Calculated properties

gaseous ZnPh2, name: diphenylzinc / G0W0@ωB97X-D3(BJ)//ωB97X-D3(BJ) (remark: not checked against measurements) / binding energy of occupied level 2, counted from the highest, with levels of like energy grouped: 9.4 eV / binding energy of occupied level 3, counted from the highest, with levels of like energy grouped: 10.9 eV / binding energy of occupied level 4, counted from the highest, with levels of like energy grouped: 12.0 eV / binding energy of occupied level 5, counted from the highest, with levels of like energy grouped: 12.3 eV / binding energy of occupied level 6, counted from the highest, with levels of like energy grouped: 13.3 eV / binding energy of occupied level 7, counted from the highest, with levels of like energy grouped: 13.5 eV
aqueous cleavage of the Si-N bond of Si(OPO(OH)2)(OH)2-NHSiH3 (a cluster model of nitride in phosphoric acid) by HF2⁻ with NH4⁺, 3 further explicit waters, etchant at 1 mol/L, its parts already together, associative path / LC-ωPBE-D3(BJ)/SMD//B3LYP-D4 (remark: this method missed its lab check) / free energy of the pre-reaction complex with respect to the isolated reactants at 25 °C: -2.2 kJ mol⁻¹ / activation free energy ΔG‡ from the isolated reactants to TS1 at 25 °C (H transfer with formation of the Si-F bond): 15.9 kJ mol⁻¹ / free energy of the adduct intermediate relative to the isolated reactants at 25 °C: -40.1 kJ mol⁻¹ / ΔG(isolated reactants → transition state 2) for cleavage of the Si–N bond at 25 °C: -23.0 kJ mol⁻¹ / ΔG(separated reactants → product complex) at 25 °C: -82.5 kJ mol⁻¹
a-InZnO (In:Zn = 2:1), O atom (bonded to 3 In; to 3 In and 1 Zn without the defect; 3.60 Å from the defect) at two interstitial H from a split H2 (charge 0; as one H on metal and a hydroxyl; the metals nearest to either H are Zn at 1.6 Å, Zn at 2.4 Å, In at 2.5 Å, Zn at 2.6 Å and In at 2.7 Å) / LAK on r²SCAN geometries (remark: such values missed their lab check; a learned potential made the glass; the sign means little, as η is near 1) / oxygen-17 quadrupolar coupling C_Q: 3.38 MHz
short-circuited capacitor of tetragonal P4mm BaTiO3(001) with O-terminated RuO2(110) electrodes, 11 cation planes thick, ending in BaO, rutile RuO2 strained to fit the film, single domain, polarity named as it started, at the interface that the polarization points toward / r²SCAN+rVV10 (remark: not checked against measurements; the film didn't stay uniform, so its phase and any polarization are only the starting ones; an interface reacted) / N_contacts/A for O(film)–Ru(electrode): 1.3 per nm² / shortest contact distance between film O and electrode Ru atoms: 1.93 Å / average O–Ru contact length (O in the film, Ru in the electrode): 1.93 Å / N_contacts/A for Ba(film)–O(electrode): 11.4 per nm² / shortest contact distance between film Ba and electrode O atoms: 2.57 Å / average Ba–O contact length (Ba in the film, O in the electrode): 2.85 Å
amorphous In-Ga oxide (In:Ga = 1:2), O atom (bonded to 1 In and 2 Ga; 3.22 Å from the defect) at an O vacancy (charge 0; the missing O was bonded to 1 In and 2 Ga; nearest metals Ga at 1.7 Å, In at 1.8 Å, Ga at 2.4 Å, Ga at 3.4 Å and Ga at 3.4 Å) / LAK on r²SCAN geometries (remark: such values missed their lab check; a learned potential made the glass; it may ionize in a larger cell) / oxygen-17 quadrupolar coupling C_Q: 4.25 MHz
surface reaction CCHCCC_ads → CCHCC_ads + C_ads at the Al/Ru-terminated (110) surface of RuAl / r²SCAN+rVV10//rev-vdW-DF2 (remark: the same calculation in rev-vdW-DF2 missed its lab check; the slab's lower magnetic state isn't used) / transition-state energy relative to the adsorbed reactant: 1.04 eV
amorphous In-Ga-Zn-O (In:Ga:Zn = 3:1:1), Zn atom (neighbours O at 1.90, 1.92 and 2.04 Å; H at 1.76 Å; nearest metal In at 3.03 Å; 1.71 Å from the defect) at an O vacancy holding one H (charge +1; as H on metal; the missing O was bonded to 2 In and 2 Zn; nearest metals Zn at 1.7 Å, Zn at 1.8 Å, In at 2.5 Å, In at 2.7 Å and Zn at 3.6 Å) / HSE06 on r²SCAN geometries (remark: such values missed their lab check; a learned potential made the glass) / ⁶⁷Zn quadrupolar coupling constant C_Q: -23.4 MHz / η_Q: 0.77
cubic Al3Sc (scandium trialuminide) (Pm-3m, No. 221), substitutional Cu solute on the Sc site at a coherent (111) twin boundary, a mirror twin / RPBE on rescaled r²SCAN geometries (VASP) (remark: not checked against measurements; the reference site may not be converged) / segregation energy at the site closest to the fault plane (negative = bound): -0.117 eV / ΔE_seg (most favorable site near the fault, negative = segregation favored): -0.186 eV
cubic intermetallic OsAl (Pm-3m, No. 221), unsupported (100) film with a thickness of 1.05 nm, made, 7 atomic layers, both faces Al-terminated, 300 K, current along [010], by projection on atomic spheres / r²SCAN / relative contribution of atomic layer 1 from the top (aluminum) to the ballistic conductance: 1.4 % / relative contribution of atomic layer 2 from the top (osmium) to the ballistic conductance: 28.1 % / relative contribution of atomic layer 3 from the top (aluminum) to the ballistic conductance: 0.8 % / relative contribution of atomic layer 4 from the top (osmium) to the ballistic conductance: 39.3 %
initially bare a-InGaZnO4 after replacement of 7.7 O/nm² with Cl (2 Cl per O replaced), 1.16 nm² cell / RPBE//r²SCAN+rVV10 (remark: a rebuilt layer, which a real surface needn't reach; one patch of a glass that a learned potential made) / vacuum level offset between the modified and unmodified surfaces (modified minus unmodified), referenced to the bulk-like region of the slab: 1.85 eV
hydroxylated α-Al2O3(0001), with 15.3 bridging OH per nm², band of the bend of OH bonded to two Al (the 2nd highest in wavenumber of 4 such; 2 modes per cell) at the reacting site before the step Ru(chd)(CO)3 → Ru(chd)(CO)2* + CO (chd = 1,3-cyclohexadiene), 1.4 nm² cell / GGA-PBEsol (remark: not checked against measurements) / I_IR per cell (E ⊥ surface): 8.2 km/mol
zero-bias MIM junction of FE Hf0.5Zr0.5O2(001) (Pca2_1) with Mo(110) on both sides, 8 cation planes thick, ordered alloy, bcc Mo strained to fit the film, abrupt single-domain model, polarization counted from cubic fluorite, polarized from bottom to top, with one added O atom in the bottom electrode, one per 79 Å², neutral cell, planes counted from the interface that the polarization points away from / r²SCAN+rVV10 (remark: not checked against measurements) / PDOS of cation plane 1 at the Fermi level: 0.094 per eV per cation / PDOS of cation plane 2 at the Fermi level: 0.0055 per eV per cation / PDOS of cation plane 3 at the Fermi level: 0.00034 per eV per cation / PDOS of cation plane 4 at the Fermi level: 3.1e-05 per eV per cation / PDOS of cation plane 5 at the Fermi level: 5.3e-05 per eV per cation / PDOS of cation plane 6 at the Fermi level: 0.00068 per eV per cation
the reaction CO* → C* + O* on Mo(110) precovered with 2.3 acac per nm², 1.75 nm² cell, acac: acetylacetonate / RPBE//rev-vdW-DF2 (remark: not checked against measurements; the layer has a lower arrangement that the search missed) / ΔE of reaction with adsorbates at infinite separation: -1.39 eV
CH3CH2I* → C2H5* + I* on Rh(111) at a MeCp precoverage of 1.9 nm⁻², 1.57 nm² cell / r²SCAN+rVV10//rev-vdW-DF2 (remark: not checked against measurements; the slab's lower magnetic state isn't used) / ΔE of reaction with adsorbates at infinite separation: -1.45 eV
diamond-cubic Ge (Fd-3m), Li on Ge's site, with the pure elements as reservoirs / r²SCAN with HSE06 band edges (remark: an unsure finite-size correction; not checked against measurements) / defect formation enthalpy with the Fermi energy at midgap: 1.76 eV / ground-state defect charge for E_F − E_V = E_g/2: -2 e
h-BN monolayer (free-standing) with a four-atom hole from one N and its three neighbours, 6 rim atoms swapped for O, plus one P atom / transition-state theory on rev-vdW-DF2 on r²SCAN+rVV10 geometries (remark: not checked against measurements; the atom probably desorbs more easily than it passes; assumes that the spin changes freely; rough, by a factor of ten or more; no tunnelling) / log10 of the jump frequency in s⁻¹ from the landing site over the through-membrane barrier at 25 °C: -19.9 / log10 of the jump frequency in s⁻¹ from the landing site over the through-membrane barrier at 400 °C: -2.7